Calculated properties

With HSEsol, we obtain for a neutral Ru antisite on the Rh site (site 2 of 2) in Ru2Rh3CoAl6 (I4/mmm) (24-atom cell) a density of states within about 0.4 eV of the Fermi energy of 0.212 states/eV per atom.
Calculations on the (001) facet of Y3Fe4Ga4 (I-43m) (7.3 Å film) with DFT-HSE06 yield a density of states within about 0.2 eV of the Fermi energy of 0.498 states/eV per atom, a spin polarisation near the Fermi level of 15.18 % and a largest atomic spin magnetic moment of 2.837 μ_B.
With optPBE-vdW, we obtain for HgZn4SSe4 (F222) a median of the energy distribution of optical transitions of 4.209 eV.
With rev-vdW-DF2, we obtain for an Au dopant on a W site in 2H-WS2 (1 in 8) (remark: doubtful) a total spin magnetic moment of the cell of 0.176 μ_B and a largest atomic spin magnetic moment of 0.038 μ_B.
Calculations on the (110) surface of Ca5Au4Ge (P4/mmm) (5.0 Å film) with optB88-vdW (remark: doubtful: it includes the strain energy of another functional's geometry) yield a γ_surf of 0.79 J/m2.
With TM, we obtain for the (110) facet of HfPdCuIn (F-43m) (9.1 Å film) (remark: doubtful: it includes the strain energy of another functional's geometry) a γ_surf of 1.91 J/m2.
Calculations on Mo3PtSe2S2Te4 (Cm) with DFT-PBEsol yield a density of states within about 0.4 eV of the Fermi energy of 0.366 states/eV per atom and a mixing enthalpy with respect to R3m Mo3PtS4Te4 and R3m Mo3PtSe4Te4 of 4.526 meV/atom.
With BEEF-vdW, we obtain for the (10-10) facet of CaHgSn (P6_3mc) (12.5 Å film) (remark: doubtful) an electron work function of 4.25 eV.
With DFT-r2SCAN, we obtain for a neutral Ir interstitial in Ba4Sr5Ir (I4/mmm) (30-atom cell) a maximum host-atom displacement of 0.242 Å.
With DFT-r2SCAN, we obtain for a Si dopant on a Ge site in L12 Ni3Ge (1 in 8) a density of states within about 0.4 eV of the Fermi energy of 0.638 states/eV per atom.
With DFT-r2SCAN, we obtain for the (100) facet of TiSiC2 (P-4m2) (14.3 Å film) an E_vac − E_VBM of 4.42 eV.
Calculations on Pd6AlCd (P4/mmm) with mBEEF (remark: doubtful: the cell and its end members may not have kept one structure) yield a mixing enthalpy with respect to Pm-3m Pd3Cd and Pm-3m Pd3Al of 6.000 meV/atom.
With DFT-PBEsol, we obtain for a Ti dopant on a Zr site (site 1 of 2) in ordered Hf0.2Zr0.8C (C2/m) (1 in 12) a density of states within about 0.4 eV of the Fermi energy of 0.161 states/eV per atom.
With DFT-PBEsol, we obtain for a Cl dopant on a Te site (site 2 of 2) in Y6As2PTe3 (P-1) (1 in 9) a density of states within about 0.4 eV of the Fermi energy of 0.356 states/eV per atom.
With r2SCAN+D3(BJ)-ATM, we obtain for the (100) facet of Ag3CuIn (Pnma) (10.5 Å film) an electron work function of 4.24 eV.
With DFT (LDA), we obtain for the (110) facet of Ag3Cu7 (P4mm) (5.8 Å film) an electron work function of 4.96 eV.